optB88-vdW//rev-vdW-DF2 run on elementary step RuO(CHD)* → RuO* + CHD* over Ru(10-15), chd: 1,3-cyclohexadiene (remark: this method puts whole depositions too far uphill) finished: reaction energy for separately adsorbed reactants and products = -0.53 eV
r²SCAN+rVV10//rev-vdW-DF2 run on splitting of Mo(C6H6)(CO)3* into Mo(CO)3* and C6H6* on the (110) face of molybdenum with preadsorbed oxygen at 11.4 × 10¹⁴ cm⁻², A = 1.75 nm² (remark: this method puts whole depositions too far uphill; the layer rearranges into a higher form than its reference, and a lower one may exist; the layer has a lower arrangement that the search missed) finished: reaction energy for separately adsorbed reactants and products = 0.33 eV
rev-vdW-DF2 run on reaction Ti(Cp)* → Ti* + (Cp)* on Al-terminated γ-TiAl(110) (remark: this method puts whole depositions too far uphill) finished: reaction energy for separately adsorbed reactants and products = 2.11 eV
ωB97M-V//r²SCAN+rVV10 run on SiO2(101) surface (α-cristobalite) bearing 4.9 OH/nm² as single silanols, reaction O-SiMe2(NMe2)* + OH → O-SiMe2(NMeCH2)* + H2O (hydrogen abstraction by a radical; following O-H* + SiMe2(NMe2)2 → O-SiMe2(NMe2)* + HNMe2; the grafted Si is bonded to one O of the surface), surface supercell of 1.63 nm² (remark: not checked against measurements) finished: reaction energy from separated reactants to separated products = -1.03 eV, energy of the adsorbed products relative to the separated reactants, before desorption = -1.26 eV, E_des (product) = 0.23 eV